W₂Na₂O₇ in P1̄, gap: G0W0; the Bethe-Salpeter equation (on r2SCAN's bands, from G0W0's gap); computed lowest dipole-allowed excitonic transition energy (using the G_0W_0 gap): 4.68 eV
ScNaO₂ in Fd3̄m, gap: G0W0; the Bethe-Salpeter equation (on r2SCAN's bands, from G0W0's gap); computed lowest dipole-allowed excitonic transition energy (using the G_0W_0 gap): 6.06 eV
HBO2 in Cc, gap: G0W0; the Bethe-Salpeter equation (on r2SCAN's bands, from G0W0's gap); computed lowest dipole-allowed excitonic transition energy (using the G_0W_0 gap): 10.04 eV
Li₂GeSiO₅ in P1, gap: G0W0; the Bethe-Salpeter equation (on r2SCAN's bands, from G0W0's gap); computed lowest dipole-allowed excitonic transition energy (using the G_0W_0 gap): 6.06 eV
ordered Cs₀.₅Li₀.₅BeCl₃ in P1, gap: G0W0; the Bethe-Salpeter equation (on r2SCAN's bands, from G0W0's gap); computed lowest dipole-allowed excitonic transition energy (using the G_0W_0 gap): 8.58 eV
delta-AlO₂H in Pmn2₁, gap: G0W0; the Bethe-Salpeter equation (on r2SCAN's bands, from G0W0's gap); computed lowest dipole-allowed excitonic transition energy (using the G_0W_0 gap): 8.85 eV
MgNa₂SiS₄ in C2; the Bethe-Salpeter equation (on r2SCAN's bands, from G0W0's gap); computed lowest dipole-allowed excitonic transition energy (using the G_0W_0 gap): 4.72 eV
GeO₂ in I4/mcm, gap: G0W0; the Bethe-Salpeter equation (on r2SCAN's bands, from G0W0's gap); computed lowest dipole-allowed excitonic transition energy (using the G_0W_0 gap): 5.24 eV